First-principles data

| formula | symmetry | method | calculated band gap by G0W0 [eV] |
|---|---|---|---|
| Al2GeSb2SiO12 | Cmm2 | G0W0 from r²SCAN | 5.21 |
| BaGeN₂ | Cmce, orthorhombic | G0W0 from r²SCAN | 3.70 |
| TlGa2(BO3)3 | P-3c1 | G0W0 from r²SCAN | 4.70 |
| F₃IO₅Zn₃ | Cmmm, orthorhombic | G0W0 from r²SCAN | 2.96 |